| Formula | Symmetry | System | Theory | Remark | Result |
|---|---|---|---|---|---|
| Al2VTi3C2 | P-3m1 | - | r²SCAN | - | DOS within ~0.4 eV of E_F 0.427 states/eV per atom |
| Hf4SnC2Se | P-6m2 | - | HSE06 | - | DOS within ~0.4 eV of E_F 0.249 states/eV per atom |
| Pd4BiP | Cm | - | HSE06 | - | DOS within ~0.4 eV of E_F 0.271 states/eV per atom |
| quadruple perovskite CdCu3Fe4O12 | - | - | PBEsol | - | DOS within ~0.4 eV of E_F 0.548 states/eV per atom; spin polarisation in the vicinity of the Fermi level -21.84 %; maximum local spin moment 1.674 μ_B |
| PtRh2Mg | P4/mmm | - | PBEsol | - | DOS within ~0.4 eV of E_F 0.873 states/eV per atom |
| CuPt6Hf | P4/mmm | neutral platinum-on-copper antisite defect, 32-atom cell | r2SCAN+SOC | - | DOS within ~0.4 eV of E_F 0.774 states/eV per atom |
| InCoRhSc | F-43m | neutral vacancy on the scandium sublattice, 32-atom cell | PBEsol | - | DOS within ~0.4 eV of E_F 0.625 states/eV per atom |
| Ni4CoMnMg2N2 | I4/mmm | - | PBEsol | not the ground state | DOS within ~0.4 eV of E_F 0.719 states/eV per atom; spin polarisation in the vicinity of the Fermi level -10.11 %; G_Hill 79.47 GPa; mixing energy relative to MgCoNi2N and MgMnNi2N in the P4/mmm structure 3.726 meV atom⁻¹; polycrystalline transverse sound velocity 3.490 km s⁻¹; θ_D from elastic constants 524.9 K |
| Fe2B3 | P63/mmc | nickel dopant on an iron site, 25% Ni | r²SCAN | - | DOS within ~0.4 eV of E_F 0.358 states/eV per atom |
| Al4Co | I4/mmm | silicon dopant on an aluminum site (12-fold site), 1 in 36 | r²SCAN | - | DOS within ~0.4 eV of E_F 0.416 states/eV per atom |
| BaTeSe2 | P4mm | - | HSE06 | - | DOS within ~0.4 eV of E_F 0.130 states/eV per atom |
| TiF3 | Pm-3m | Mn substituting for Ti, 1 in 8 | PBEsol | - | DOS within ~0.4 eV of E_F 0.450 states/eV per atom; spin polarisation in the vicinity of the Fermi level 88.80 %; cell spin magnetic moment 11 μ_B; maximum local spin moment 4.262 μ_B |
| GaZr3O | Cmcm | neutral vacancy on the gallium sublattice, 30-atom cell | HSE06 | - | DOS within ~0.4 eV of E_F 0.464 states/eV per atom |
| BiCu3S4 | Pmn21 | molybdenum dopant on a bismuth site, 1 in 4 | HISS | - | DOS within ~0.4 eV of E_F 0.330 states/eV per atom |
| TaNb2VC4 | P4/mmm | tungsten dopant on a niobium site, 1 in 8 | PBEsol | doubtful: the cells may differ in a second way, such as a distortion that only some of them made, so their differences needn't come from the stated change | DOS within ~0.4 eV of E_F 0.444 states/eV per atom |
| Ir3Fe | Pm-3m | lead dopant on an iron site, 1 in 8 | vdW-DF | - | DOS within ~0.4 eV of E_F 1.116 states/eV per atom; spin polarisation in the vicinity of the Fermi level 21.30 % |
| Mo7Ta | R-3m | - | r²SCAN | - | DOS within ~0.4 eV of E_F 0.491 states/eV per atom |
| Cu2NbZr3 | P4/mmm | tungsten dopant on a niobium site, 1 in 4 | HSE06 | - | DOS within ~0.4 eV of E_F 0.918 states/eV per atom |
| TaMoC2 | P3 | - | PBEsol | - | DOS within ~0.4 eV of E_F 0.313 states/eV per atom |
| Ag3CuGe2S6 | P1 | - | BEEF-vdW | - | DOS within ~0.4 eV of E_F 0.119 states/eV per atom |
| SnCuAgTe3 | P21/m | - | HSE06 | - | DOS within ~0.4 eV of E_F 0.417 states/eV per atom |
| Ag2Pt7 | P-31m | cobalt dopant on a platinum site (next to 6 Ag and 6 Pt), 1 in 21 | r²SCAN | - | DOS within ~0.4 eV of E_F 0.923 states/eV per atom; spin polarisation in the vicinity of the Fermi level -2.98 %; maximum local spin moment 2.383 μ_B |
| Mo13Nb3 | Pm-3m | - | r²SCAN | - | DOS within ~0.4 eV of E_F 0.472 states/eV per atom |
| InGa2AlAs4 | C2/m | - | v2-sregTM | - | DOS within ~0.4 eV of E_F 0.364 states/eV per atom |